Simulation summary

| Crystal | Space group | System | Method | Volume [Å³ per atom] |
|---|---|---|---|---|
| GeSi2O6 | C2 | (001)-plane biaxial strain: -4.5% | GGA-PBEsol | 12.1 |
| Zn3HgTe4 | P3m1 | - | PBEsol+D3(BJ) | 28.3 |